Computed values

AlIn₅P₆ (Pm)
functional: DFT (PBE)
mean interatomic distance between indium and its 4 nearest neighbouring atoms: 2.570 Å

AlIn2P2As (Cm)
functional: DFT (PBE)
mean interatomic distance between indium and its 4 nearest neighbouring atoms: 2.594 Å
mean interatomic distance between aluminum and its 4 nearest neighbouring atoms: 2.444 Å

AlGa₄InO₁₂Sc₂ (P1)
functional: DFT (PBEsol)
mean interatomic distance between indium and its 4 nearest neighbouring atoms: 2.135 Å

GaIn₃P₄ (Pm)
functional: DFT (r2SCAN)
mean interatomic distance between indium and its 4 nearest neighbouring atoms: 2.545 Å

AlGaInN₃ (P2₁)
functional: DFT (PBEsol)
mean interatomic distance between indium and its 4 nearest neighbouring atoms: 2.161 Å

Al₅As₂In₃P₃Sb₃ (Pm)
functional: DFT (r2SCAN)
mean interatomic distance between indium and its 4 nearest neighbouring atoms: 2.660 Å
mean interatomic distance between aluminum and its 4 nearest neighbouring atoms: 2.526 Å

Al2In6Sb7As (Cm)
functional: DFT (PBEsol)
mean interatomic distance between indium and its 4 nearest neighbouring atoms: 2.795 Å
mean interatomic distance between aluminum and its 4 nearest neighbouring atoms: 2.660 Å

GaInN₃Y (Cm)
functional: DFT (LDA)
mean interatomic distance between indium and its 4 nearest neighbouring atoms: 2.118 Å

AlIn3P2Sb2 (Cm)
functional: DFT (PBE)
mean interatomic distance between indium and its 4 nearest neighbouring atoms: 2.703 Å
mean interatomic distance between aluminum and its 4 nearest neighbouring atoms: 2.617 Å

Al₃Ga₂In₃N₈ (Cm)
functional: DFT (PBEsol)
mean interatomic distance between indium and its 4 nearest neighbouring atoms: 2.113 Å
mean interatomic distance between aluminum and its 4 nearest neighbouring atoms: 1.923 Å

Al₂Ga₂InN₆Y (P1)
functional: DFT (PBEsol)
mean interatomic distance between indium and its 4 nearest neighbouring atoms: 2.180 Å

Al₅As₅InP (Pm)
functional: DFT (r2SCAN)
mean interatomic distance between indium and its 4 nearest neighbouring atoms: 2.577 Å
mean interatomic distance between aluminum and its 4 nearest neighbouring atoms: 2.454 Å

indium oxide (C2/m)
functional: DFT (PBE)
mean interatomic distance between indium and its 4 nearest neighbouring atoms: 2.150 Å

InGa2AlP3Sb (Pm)
functional: DFT (PBEsol)
mean interatomic distance between indium and its 4 nearest neighbouring atoms: 2.593 Å
mean interatomic distance between gallium and its 4 nearest neighbouring atoms: 2.465 Å

InAlO3 (Cm)
functional: DFT (PBE)
mean interatomic distance between indium and its 4 nearest neighbouring atoms: 2.125 Å

Al₅As₄InPSb (Cm)
functional: DFT (PBEsol)
mean interatomic distance between indium and its 4 nearest neighbouring atoms: 2.628 Å
mean interatomic distance between aluminum and its 4 nearest neighbouring atoms: 2.482 Å

In3GaP3As (Pm)
functional: DFT (PBE)
mean interatomic distance between indium and its 4 nearest neighbouring atoms: 2.588 Å
mean interatomic distance between gallium and its 4 nearest neighbouring atoms: 2.473 Å

Al₂As₁₀Ga₅In₃ (Pm)
functional: DFT (PBE)
mean interatomic distance between indium and its 4 nearest neighbouring atoms: 2.639 Å
mean interatomic distance between gallium and its 4 nearest neighbouring atoms: 2.508 Å

Ga₃InSe₄ (Pm)
functional: PBE+D3(BJ)
mean interatomic distance between indium and its 4 nearest neighbouring atoms: 2.623 Å
mean interatomic distance between gallium and its 4 nearest neighbouring atoms: 2.496 Å

AlAsIn₃P₂Sb (Pm)
functional: DFT (r2SCAN)
mean interatomic distance between indium and its 4 nearest neighbouring atoms: 2.640 Å
mean interatomic distance between aluminum and its 4 nearest neighbouring atoms: 2.512 Å

AlHg₂In₃Se₈ (C2)
functional: DFT (PBEsol)
mean interatomic distance between indium and its 4 nearest neighbouring atoms: 2.605 Å
mean interatomic distance between aluminum and its 4 nearest neighbouring atoms: 2.418 Å

Al₃As₆Ga₂In₃P₂ (Pm)
functional: DFT (PBEsol)
mean interatomic distance between indium and its 4 nearest neighbouring atoms: 2.583 Å
mean interatomic distance between aluminum and its 4 nearest neighbouring atoms: 2.446 Å

AlGaInLuO₆ (Cm)
functional: DFT (PBE)
mean interatomic distance between indium and its 4 nearest neighbouring atoms: 2.114 Å
mean interatomic distance between lutetium and its 4 nearest neighbouring atoms: 2.215 Å

B₅GaIn₂N₈ (Pm)
functional: DFT (PBEsol)
mean interatomic distance between indium and its 4 nearest neighbouring atoms: 2.158 Å